Computed values

r²SCAN gives RaCuH$_{2}$ [I4/mcm, #140] a crystallographic density D$_{x}$ of 7.02 g/cc, a decomposition energy ΔE$_{d}$ (compound minus competing phases) of 213 meV/atom, a cohesive energy E$_{c}$ of 2.70 eV atom⁻¹ and a D(E$_{F}$) of 0.30 per eV per atom.
r2SCAN+rVV10 gives CuFeS$_{2}$ [P$\bar{4}$m2, #115] an electron effective mass of 1.54 m_e.
r2SCAN+rVV10 predicts that YRhGa$_{2}$ [Cmcm, #63] has a total magnetic moment per atom of 0.00 μ_B/atom.
HSE06 gives MgGa$_{2}$GeO$_{6}$ [R3, #146] a total magnetic moment per atom of 0.00 μ_B/atom.
r2SCAN+rVV10 gives Ca$_{2}$CdAs$_{2}$ [Cmc2$_{1}$, #36] a low-frequency dielectric constant of 16.9.
r2SCAN, Reuss's bound at 300 K gives LaPd$_{3}$S$_{4}$ [Pm$\bar{3}$n, #223] a Reuss bulk modulus K$_{R}$ at 300 K (r2SCAN) of 103.6 GPa.
r2SCAN+U gives spinel MgCo$_{2}$O$_{4}$ a total magnetic moment per atom of 0.00 μ_B/atom.
r²SCAN predicts that ThCoH4 [P21/m] (no spin) has a V/N of 9.2 Å3/atom.